Crystal & Case & Functional & Remark & Gallium-71 quadrupolar coupling C_Q [MHz] \\
\hline
InGaZnO$_4$ in a low-density amorphous state at 4.75 g/cm³ & Ga atom (bonded to 4 O; 3.21 Å from the defect) at an O vacancy holding one H (charge +1; as H on metal; the missing O was bonded to 2 In and 1 Ga; nearest metals Ga at 1.7 Å, In at 2.0 Å, In at 2.4 Å, Ga at 3.3 Å and Zn at 3.8 Å) & LAK on r²SCAN geometries & such values missed their lab check; a learned potential made the glass & 12.1 \\